1. ScSbSe [P4/nmm]: r2SCAN density ρ 5.58 g/cc, decomposition energy (negative if stable) 104 meV/atom, atomization energy per atom 4.27 eV/atom, DOS(EF) 0.40 per eV per atom
2. yttrium nickel germanide (Y3Ni4Ge4) [Immm]: r2SCAN density ρ 6.89 g/cc, decomposition energy (negative if stable) 8 meV/atom, atomization energy per atom 5.00 eV/atom, DOS(EF) 0.62 per eV per atom
3. Ge4SiSe6 [P1], no spin: r²SCAN+rVV10 density ρ 4.40 g/cc, atomization energy per atom 3.60 eV/atom
4. beryllium mercury tin antimonide (Be7HgSn8Sb16) [I-4]: HSEsol density ρ 5.87 g/cc, decomposition energy (negative if stable) 10 meV/atom
5. Bi8In3Nb4WO28 [P1]: r2SCAN density ρ 7.97 g/cc, decomposition energy (negative if stable) 87 meV/atom, atomization energy per atom 5.09 eV/atom
6. scandium silicide (ScSi3) [Cmcm]: r2SCAN density ρ 3.22 g/cc, decomposition energy (negative if stable) 113 meV/atom, atomization energy per atom 4.83 eV/atom, DOS(EF) 0.30 per eV per atom
7. tetragonal dicopper sulfide: r2SCAN density ρ 6.05 g/cc, decomposition energy (negative if stable) 25 meV/atom, atomization energy per atom 3.78 eV/atom [measured: density 5.93 g/cm³ (tetragonal, quenched high-pressure form, specific gravity); Cu2S (phase not stated): cohesive energy 3.55 eV per atom (heats of formation)]
8. cadmium zinc oxide (CdZn2O3) [Cmc21]: r2SCAN density ρ 6.15 g/cc, decomposition energy (negative if stable) 25 meV/atom, atomization energy per atom 3.57 eV/atom